Simulation summary

Si DB with Si_2O backbonding near the HfSiO₄/Si(001) interface, 0.6 Å into the Si from interface 2, the lower (001) face of Si against HfSiO4, total charge 0, reaction: Si• + H2O → Si-OH + H / r2SCAN (remark: one path at one site in one model; the bonds that change differ from those named; the released atom ends up bonded, not free; not checked against measurements) / transition-state energy relative to the isolated neutral dangling bond and gas-phase H₂O 0.18 eV
SiO₂ on Si(110), Si dangling bond (backed by three Si, a centre of the Pb family) near the interface, 0.7 Å into the Si from interface 2, total charge 0, reaction: Si• + H2O → Si-OH + H / HISS (remark: one path at one site in one model; the bonds that change differ from those named; the released atom ends up bonded, not free; not checked against measurements) / transition-state energy relative to the isolated neutral dangling bond and gas-phase H₂O 1.38 eV